{"formula": "ScCa2O3Cl", "sg": "P4/nmm", "xc": "GGA-PBEsol", "formation energy from the elements [eV/atom]": -3.07}